Simulation summary

Ta at the Hf position (site 1 of 2) in Hf3ZrC4 (No. 123) (1 in every 12 substituted) was studied in PBEsol, where its electronic DOS in a window of about ±0.4 eV centered on the Fermi energy equals 0.157 states/eV per atom.
Within mTASK, Cs2InBiI6 (No. 146) is found to have an average electron effective mass of 0.16 m0.
Sc2HfZr3Zn6 (I4mm) was studied in r2SCAN, where its enthalpy of formation equals -0.33 eV atom⁻¹.
Within MACE-MPA-0 (machine-learned potential), BaSr2Pb2Nb4O15 (No. 156) is found to have a highest Gamma-point phonon wavenumber of the calculated cell of 816.8 cm⁻¹.
Within HSE06, Ta at the vanadium position in CsVN2 (No. 227) (1 in every 8 substituted) is found to have a ΔE_sub of -0.46 eV.
Within MS-PBEl, neutral antisite Zn on the Ti sublattice (next to 3 N) in Ti3ZnCN (No. 164) (48-atom supercell) is found to have an electronic DOS in a window of about ±0.4 eV centered on the Fermi energy of 0.417 states/eV per atom.
Hf3Zr2V3N8 (No. 160) was studied in GAM (remark: doubtful: it includes the strain energy of another functional's geometry), where its enthalpy of formation equals -0.71 eV atom⁻¹.
Within r2SCAN, Zr at the Ti position in Cu3Au-type TiPt3 (Zr doping level: 25%) is found to have a cell length a of 3.948 Å, an average nearest-neighbor distance at the 12-coordinate dopant site of 2.820 Å and a ΔV/V (per-atom volumes) of 2.062 %.
LaAg2AlIn (No. 123) was studied in vdW-DF3-opt1, where its enthalpy of formation equals -0.35 eV atom⁻¹.
Sc3AgAl3Ge2 (P-62m) was studied in r2SCAN, where its electronic DOS in a window of about ±0.2 eV centered on the Fermi energy equals 0.517 states/eV per atom.
Within PBEsol, neutral antisite Zn on the La sublattice in CaLa2Zn3 (No. 123) (24-atom supercell) is found to have an electronic DOS in a window of about ±0.4 eV centered on the Fermi energy of 0.808 states/eV per atom.
Within r2SCAN, the (100) surface of Y2Au2Pb (No. 136) (7.9 Å thick film) is found to have a mean nearest-neighbour distance of 2.959 Å, a film thickness measured between the outermost atomic centers of 6.237 Å and a smallest interatomic separation of 2.887 Å.
Within optB88-vdW, a film, in (110) orientation, of Ru4RhAl5 (film thickness ~9 Å, {310}-oriented with respect to the parent cubic axes, Ga in place of the outermost Al) is found to have a vacuum work function of 4.59 eV.
Within TPSS, Mg4SnGeO8 (No. 8) (remark: doubtful: it includes the strain energy of another functional's geometry) is found to have an enthalpy of formation of -2.31 eV atom⁻¹.
Within HISS, SnZnGe2O6 (No. 146) is found to have an electronic DOS in a window of about ±0.4 eV centered on the Fermi energy of 0.013 states/eV per atom.
YIrGe (No. 62) was studied in optB88-vdW, where its electronic DOS in a window of about ±0.4 eV centered on the Fermi energy equals 0.433 states/eV per atom.
Within PBEsol+D3(BJ), Sn at the Cu position in chalcopyrite copper aluminium ditelluride (1 in every 10 substituted) (remark: doubtful: it includes the strain energy of another functional's geometry) is found to have a ΔE_sub of 2.18 eV.
Within HSE06, the (110) surface of MgTiTa (No. 129) (6.9 Å thick film) is found to have an electronic DOS in a window of about ±0.2 eV centered on the Fermi energy of 0.712 states/eV per atom.
Within PBEsol, the neutral Mg vacancy in Mg2Ga9Al (No. 123) (24-atom supercell) is found to have an electronic DOS in a window of about ±0.4 eV centered on the Fermi energy of 0.386 states/eV per atom.
Within OFR2, Ti3Al7 (No. 2) is found to have an electronic DOS in a window of about ±0.4 eV centered on the Fermi energy of 0.462 states/eV per atom.
Within PET-OMat-S (machine-learned potential), BaPdIn (No. 198) (remark: without LO-TO splitting) is found to have a highest Γ-point phonon frequency of 176 cm⁻¹.
Within r2SCAN, the (001) surface of CsO4Br (I41/amd) (18.5 Å film) is found to have a calculated min. direct gap of 4.283 eV.
Within r2SCAN, the (001) surface of Sr2Pd2In3 (No. 12) (13.9 Å thick film) is found to have an electronic DOS in a window of about ±0.2 eV centered on the Fermi energy of 0.558 states/eV per atom.
Within r2SCAN+SOC, Zr2MoGe2 (No. 127) (remark: doubtful: it includes the strain energy of another functional's geometry) is found to have an enthalpy of formation of -0.75 eV atom⁻¹.